Calculated properties

| compound | symmetry | case | theory | result |
|---|---|---|---|---|
| Cs₂PdH₄ | P4₂/mnm | - | LAK | calculated widest gap in the density of states around EF 2.955 eV; calculated energy of the lowest unoccupied state relative to the highest occupied state 2.955 eV |
| MgV2O2F8 | - | neutral F vacancy (site 2 of 3) in a sheet, 26-atom cell | DFT-HSE06 | calculated widest gap in the density of states around EF 3.279 eV; calculated energy of the lowest unoccupied state relative to the highest occupied state 0.437 eV; net spin magnetic moment per cell 1 μ_B; largest atomic spin magnetic moment 0.368 μ_B |